Computed values

Within TASK, C28H26Si2 (P-1) is found to have a theoretical smallest direct gap of 1.286 eV.

Within rev-vdW-DF2, orthorhombic AsF3 (Ama2) is found to have an onset of strong absorption (10 per μm) of 5.516 eV, a reflectance at 589 nm of 6.387 %, a refractive index at 589 nm of 1.676, an extinction coefficient at 589 nm of 0.000, a refractive index at 193 nm of 1.524 and an extinction coefficient at 193 nm of 0.969.

rhombohedral Ni2O3 (R-3m) (at 4.5 GPa) was studied in rev-vdW-DF2, where its density of states within about 0.2 eV of the Fermi level equals 0.404 states/eV per atom.

Within optB88-vdW, cubic AuSnSb (F-43m) is found to have a mean Fermi velocity of 6.506 10⁵ m/s, a shear modulus (Hill average) of 7.84 GPa, a Young's modulus (Hill average) of 22.57 GPa, an elastic constant C11 of 89.29 GPa, an elastic constant C12 of 48.86 GPa and an elastic constant C44 of 3.64 GPa.